Calculations on zinc-blende mercury selenide with DFT-PBEsol yield a directionally averaged lattice thermal conductivity κL at 300 K of 1.635 W/(m K) and a Tr(κL)/3 at 300 K with zero isotopic mass variance of 1.640 W/(m K). Experiment gives it a thermal conductivity of 0.01 W/(cm K) (300 K, lattice part).
Calculations on WAl (P4/nmm) with hybrid DFT (HSE06) yield an electronic density of states near the Fermi level (within about 0.4 eV) of 0.334 states/eV per atom.